DFT results

TASK on r²SCAN geometries run on 3C-SiC:B (F-43m, [B] = 3.0×10²¹ cm⁻³, 6.25% of Si sites), periodic array of neutral dopants, at the undoped r2SCAN lattice, no spin-orbit coupling (remark: the same calculation in HSE06 missed its lab check) finished: conductivity effective mass of the undoped host with the same number of holes in the rigid-band model = 0.698 m0, unscreened ħω_p (undoped host, rigid bands, same hole concentration) = 2.44 eV
BEEF-vdW on rev-vdW-DF2 geometries run on (101) face of α-cristobalite (SiO2) bearing 4.9 single silanol groups per square nanometre, ordered monolayer of the aminosilane C8H21NSi (O-H* + R-SiMe2(NMe2) → O-SiMe2R* + HNMe2, R = butyl), 2.45 molecules per nm², 2 per cell (remark: this kind of calculation missed its lab check; such changes were mostly too negative) finished: work function shift relative to the uncoated surface, from the vacuum potential step in the absence of band bending = -0.74 eV
r²SCAN+SOC + Boltzmann transport with a constant relaxation time run on Ca4Pd4Si3 [C2/c, monoclinic], r2SCAN structure, axes b < c < a (remark: the same calculation in r2SCAN missed its lab check on Hall coefficients for a constant mean free path) finished: ordinary Hall effect (OHE) coefficient averaged over orientations at 295 K (weak field, negative for electrons) = 3.63 ×10⁻¹⁰ m³/C
r2SCAN meta-GGA run on interstitial F in amorphous In-Ga oxide (In:Ga = 3:1), at a site where it rests at charge -1 as a fluoride ion, with F bonded to Ga at 2.02 Å, In at 2.22 Å, Ga at 2.33 Å, Fermi level at the conduction band minimum, against ½F2 (remark: a learned potential made the glass; not checked against measurements; one site in one model) finished: E^f (q = -1) = -2.30 eV
RPBE on rescaled r²SCAN geometries run on ruthenium(IV) oxide (RuO2) [P42/mnm, tetragonal], H trapped at a vacancy of Ru, H next to 1 O, including the vacancy's formation, H taken from H2 gas, removed Ru referred to the pure element (remark: not checked against measurements; run without spin, though r2SCAN would give the crystal moments; it has a very soft mode at the vacancy, so its vibrations are rough) finished: ΔE_sol (with r2SCAN ZPE correction) = 1.40 eV
scalar-relativistic CCSD(T) run on Ru–Re pair (neutral atoms, isolated), lowest electronic state found, relative to the separate atoms (remark: not checked against measurements; lacks spin-orbit coupling, which matters here) finished: interatomic potential at 1.2 Å = 81.51 eV, interatomic potential at 1.3 Å = 47.17 eV, interatomic potential at 1.4 Å = 26.15 eV, interatomic potential at 1.5 Å = 13.44 eV, interatomic potential at 1.6 Å = 5.932 eV, interatomic potential at 2 Å = -0.890 eV
DFT (PBEsol) run on tetragonal P42/nmc HfO2 with Sm substituting 6.25% of the cation sites and charge-compensating vacancies on 1.56% of the O sites, stress-free, one quasi-random Hf30Sm2O63 cell (remark: the same calculation in r2SCAN+rVV10 missed its lab check; the tetragonal cell is distorted, and is tetragonal only on average) finished: ΔE vs. Pca2_1 = 28.4 meV per formula unit
ωB97X-D3(BJ) run on gaseous Me2SO, name: dimethyl sulfoxide finished: vibrational zero-point energy = 2.186 eV
scalar-relativistic ωB97M-V run on Na–V pair (neutral atoms, isolated), lowest electronic state found, spin-unrestricted (remark: unlike r2SCAN's) finished: net number of unpaired electrons at 0.9 Å = 0.00
r2SCAN meta-GGA run on alpha-gallium nitride, Ti_i defect, net spin 1 μB at charge +3 and 2 μB at charge +2 (remark: from an extrapolated curve; such values missed their lab check) finished: Franck–Condon relaxation energy in charge state +2 after a vertical transition from charge state +3 = 0.89 eV
ωB97X-D3(BJ) run on the transition state of the gas-phase reaction Hf(CH3O)(MeCp)2(CH3) + Si(NH2)4 → Hf(MeCp)2(CH3)(NH2) + Si(NH2)3(OCH3), singlet path, step 2 of 2; second reactant: a molecular model of an amino group; surface modeled: silicon nitride finished: Hf–O distance (bond broken in the reaction) = 2.96 angstrom, Hf-O MBO (bond broken on reaction) = 0.08, Si–N distance (bond broken in the reaction) = 2.58 angstrom, Si-N MBO (bond broken on reaction) = 0.20, r(Hf–N) for the bond made in the reaction = 2.14 angstrom, Hf-N MBO (bond formed on reaction) = 0.94
HSE06 on r²SCAN geometries run on amorphous In-Ga-O with In:Ga = 1:2, Ga atom (neighbours O at 1.81, 1.83 and 1.88 Å; H at 1.66 Å; nearest metal Ga at 3.04 Å; 1.66 Å from the defect) at an O vacancy holding one H (charge +1; as H on metal; the missing O was bonded to 2 In and 1 Ga; nearest metals Ga at 1.9 Å, In at 2.2 Å, In at 2.4 Å, Ga at 3.0 Å and Ga at 3.4 Å) (remark: such values missed their lab check; a learned potential made the glass) finished: quadrupole interaction constant C_Q of the ⁷¹Ga nucleus = 21.1 MHz, quadrupole asymmetry parameter η = 0.51
PBEsol (partly with r²SCAN force constants) + T-matrix and Boltzmann transport run on cubic diamond (carbon), Ti_i defect, neutral, 1e20 defects/cm³ (remark: the same calculation in r2SCAN missed its lab check; from a small supercell, whose images affect the defect strongly) finished: relative reduction in κ_ph (300 K) = 78 %, defect contribution to the thermal resistivity at 300 K = 1.6 m K/kW
ωB97M-V without VV10//ωB97X-D3(BJ) run on gaseous AgCl(CNMe), name: chloro(methyl isocyanide)silver finished: μ = 11.80 D
HSE06 hybrid DFT run on O-vacancy defect near the interface of an amorphous Al2O3 film on amorphous SiO2, 5.2 Å into the amorphous Al2O3 from interface 1, at a site bonded to 4 Al (remark: one site in one model; includes a wider rearrangement of the stack; not converged with the cell's size; this method missed its lab check) finished: effective correlation energy U (negative for negative-U behavior), charge state 0 = 1.49 eV
scalar-relativistic LDA run on Fe–Ni pair (neutral atoms, isolated), lowest electronic state found, relative to the separate atoms (remark: not checked against measurements) finished: interatomic potential at 1.2 Å = 19.47 eV, interatomic potential at 1.3 Å = 10.09 eV, interatomic potential at 1.4 Å = 4.309 eV, interatomic potential at 1.5 Å = 0.619 eV, interatomic potential at 1.6 Å = -1.581 eV, interatomic potential at 1.8 Å = -3.509 eV
HSE06 hybrid DFT run on P21/c-phase HfO2 with 12.5% of cation sites Al, 6.25% of cation sites Ti and 3.12% of O sites vacant to compensate charge, stress-free, one quasi-random Hf26Al4Ti2O62 cell (remark: not checked against measurements) finished: shortest edge length of the pseudo-cubic unit cell = 5.076 angstrom, middle pseudocubic lattice parameter = 5.091 angstrom, longest pseudocubic axis = 5.268 angstrom
r²SCAN-D4//ωB97X-D3(BJ) run on the gas-phase ion-pair formation e⁻ + SnF4(C2H4) → SnF3(C2H4)⁺ + F⁻ + e⁻ (remark: not checked against measurements) finished: 0 K thermochemical limit for the reaction = 9.40 eV
transition-state theory on optB88-vdW//r²SCAN+rVV10 run on a-HfO2 with a surface OH coverage of 6.7 per nm², reaction [C2H3O2]* + HfCp(NMe2)3 → NMe2* + [C2H3O2]Hf(C5H5)(NMe2)2* (HfCp(NMe2)3 = (cyclopentadienyl)tris(dimethylamido)hafnium) at a full inhibitor layer of acetic acid (bound by AcOH + OH* → C2H3O2* + H2O; 6.7 per nm²), less one molecule per cell,, 1.19 nm² cell, gas at 10 Pa (remark: not checked against measurements; one patch of a glass that a learned potential made; with estimated vibrations) finished: log10 of the surface reaction rate constant relative to the adsorbed state, k in s⁻¹, T = 250 °C = -16.8
r²SCAN-D4//PBE0-D3(BJ) run on the gas-phase reaction Y(NHtBu)3 → Y(NH2)(NHtBu)2 + Me2C=CH2 (remark: not checked against measurements) finished: ΔH(298 K) of reaction = 64.5 kJ mol⁻¹
harmonic transition-state theory on r²SCAN+rVV10//rev-vdW-DF2 run on elementary step acac* + N2H4* -> Hacac* + NH2NH* on the Rh(111) surface, Hacac: acetylacetone (enol), acac: acetylacetonate (remark: the same calculation in rev-vdW-DF2 missed its lab check on barriers; the slab's lower magnetic state isn't used) finished: log₁₀(k_−1/s⁻¹), reverse step, per site with θ = 1 for each reacting adsorbate, T = 300 °C = 8.7
ωB97M-V//ωB97X-D3(BJ) run on gas-phase dissociation MoCl2(OEt)⁺ → MoCl2 + OEt⁺ (rearranged) (remark: not checked against measurements) finished: E_diss at 0 K = 2.13 eV
PBEsol (partly with r²SCAN force constants) + T-matrix and Boltzmann transport run on beta-gallium(III) oxide, Sb_Ga defect, octahedral Ga site, neutral, 1e20 defects/cm³, averaged over directions (remark: the same calculation in r2SCAN missed its lab check; probably a little high, from the phonon mesh) finished: relative reduction in κ_ph (300 K) = 26 %, defect contribution to the thermal resistivity at 300 K = 21 m K/kW
RPBE ΔSCF on r²SCAN+rVV10 geometries run on clean NiAl(110), Cl atom (in Cl3Ge; bonded to Ge, and to Al of the surface; one of 2 alike) of reacted GeCl4 (split into Cl3Ge (on Al and Ni) and Cl (on Al and Ni)), coverage 1.08 per nm² (remark: not checked against measurements; other products may be lower) finished: ΔE_B(Cl 2p3/2) relative to Ge-bonded Cl in GeCl4 gas with the surface's pre-adsorption work function added = -3.09 eV
DFT (PBEsol) run on epitaxial Ru strained to the in-plane lattice of Ir(111) (remark: the same calculation in r2SCAN+rVV10 missed its lab check on wetting) finished: formation energy per atom of monolayer 1 relative to the unstrained bulk metal (negative = wetting) = 0.23 eV, formation energy per atom of monolayer 2 relative to the unstrained bulk metal = -0.11 eV, formation energy per atom of monolayer 3 relative to the unstrained bulk metal = -0.04 eV, change in surface free energy from the first ML at 0 K, with the metal chemical potential set to the bulk metal = 0.57 J/m^2, energy released per atom on forming the first monolayer from free gas-phase atoms (positive if exothermic) = 7.54 eV, overlayer-to-subsurface energy difference per atom, E_sub − E_surf, for the first ML capped by one substrate layer = -0.35 eV
r2SCAN meta-GGA run on amorphous In-Ga-Zn oxide (In:Ga:Zn = 3:2:1), O atom (bonded to 2 In and 1 Ga at 1.96 to 2.09 Å), defect-free, quenched sample 1 (remark: such values missed their lab check; a learned potential made the glass) finished: ¹⁷O quadrupolar coupling constant C_Q = 4.86 MHz, quadrupole asymmetry parameter η = 0.83
PBE0-D3(BJ)//ωB97X-D3(BJ) run on the gas-phase dissociation As(OEt)3 → As(OEt)2 + OEt (remark: not checked against measurements; a structure keeps a stray imaginary mode) finished: bond strength (BDE, 0 K) = 3.10 eV
rev-vdW-DF2 run on the reaction Ru(cyclo[CCHCHCHCHCH])(chd)* → Ru(chd)* + cyclo[CCHCHCHCHCH]* on Ru(0001), chd: 1,3-cyclohexadiene (remark: this method missed its lab check) finished: E_TS − E_IS, with the adsorbed reactant as initial state = 0.53 eV
PBE0-D3(BJ)//ωB97X-D3(BJ) run on polar dissociation of an isolated SbO2Br molecule to SbO2⁺ and Br⁻ by electron impact (remark: not checked against measurements; a ground state's spin is unsure) finished: 0 K thermochemical limit for the reaction = 8.74 eV
r2SCAN meta-GGA run on interstitial H in amorphous In-Ga-Zn oxide (In:Ga:Zn = 1:1:4), 156-atom sample no. 2 (remark: a learned potential made the glass; not checked against measurements; the RPA puts such levels lower in energy) finished: charge transition level ε(+1/-1) below the CBM using the lowest-energy site of each charge state (-1 state restricted to the hydride) = -1.13 eV
DD-r²SCAN run on theta-aluminum oxide, v_O–F_O complex, in its lowest form at each charge (remark: not checked against measurements) finished: relaxation volume of the defect with charge +1, electron chemical potential at the VBM = -0.7 Å^3, relaxation volume at charge +1, Fermi level at the bottom of the conduction band = 6.5 Å^3, dΔE_f/dε for (001) in-plane biaxial strain (positive in tension), q = +1, ε_F = 0 at the VBM = 45 meV/%, formation energy change per unit tensile strain under [100] uniaxial stress, q = +1, E_F at the valence band maximum = -18 meV/%
HSE06 hybrid DFT run on diamond cubic silicon [Fd-3m, cubic], Ge_i defect, net spin 0 μB at charge +2 and 1 μB at charge +1 (remark: one charge is never the lowest (negative U)) finished: mass-weighted lattice relaxation ΔQ between the +2 and +1 charge states = 3.20 amu^½ Å, maximum displacement of any atom between the q = +2 and q = +1 geometries = 0.35 angstrom